Simulation summary

crystal & symmetry & case & theory & result \\
\hline
MgPSe₂Br & C2/m & - & r2SCAN & mean bond length between the P site and its 5 nearest neighbours 2.696 Å \\
Fr2KYBr6 & Fm-3m & - & HSE06+BSE & EB of the lowest-lying direct exciton 1.309 eV; E_opt (first bright exciton) 4.433 eV; BSE refractive index at 589 nm 1.901 \\
BaSbAsO₆ & P312 & under an applied pressure of 4 GPa & PBEsol & computed band gap Eg 3.34 eV \\
MgAu2Al & Fm-3m & - & EAM (force field) & average volume per atom 18.3 A^3/atom \\